First-principles data

## the reaction Ru(Me-amd)2(CO)2* → Ru(Me-amd)2(CO)* + CO* on Ru(0001) precovered with 10.1 H per nm², 1.59 nm² cell, Me-amd: N,N'-dimethylacetamidinate
optB88-vdW//rev-vdW-DF2 results
remark: the same calculation in rev-vdW-DF2 missed its lab check on clean surfaces' barriers; the search may have missed a lower arrangement of the layer; the clean surface was searched harder than the layer
energy of the transition state less that on the clean surface, both relative to the gas: 1.22 eV

## the reaction MoOF4* → MoOF3* + F* on Mo(110) precovered with 14.3 Zn per nm², 1.12 nm² cell
optB88-vdW//rev-vdW-DF2 results
remark: the same calculation in rev-vdW-DF2 missed its lab check on clean surfaces' barriers; DFT didn't follow the whole path; it binds differently on the clean surface
energy of the transition state less that on the clean surface, both relative to the gas: 2.81 eV

## H2O2* dissociation into OOH* + H* on the Rh(111) surface at an acac coverage of 1.9 nm⁻², 1.57 nm² cell, acac: acetylacetonate
r2SCAN+rVV10//rev-vdW-DF2 results
remark: the same calculation in rev-vdW-DF2 missed its lab check on clean surfaces' barriers; only an estimate, as no saddle converged; the slab's lower magnetic state isn't used; a reactant or product has no intact minimum; the clean surface's value is doubtful; the clean surface's cell may differ in width; further bonds break past the saddle
energy of the transition state less that on the clean surface, both relative to the gas: -0.06 eV

## RuF5* → RuF4* + F* on the Al-terminated RuAl(100) surface with 2.8 CH3CH(CH2)CH3/nm² preadsorbed, simulation cell of 1.07 nm² in the surface plane
r2SCAN+rVV10//rev-vdW-DF2 results
remark: the same calculation in rev-vdW-DF2 missed its lab check on clean surfaces' barriers
energy of the transition state less that on the clean surface, both relative to the gas: 0.39 eV